First-principles data

r2SCAN meta-GGA gives PdBiSb in P213 (remark: the crystal is unstable) a reaction exothermicity with solid sulfur of 0.76 eV per atom.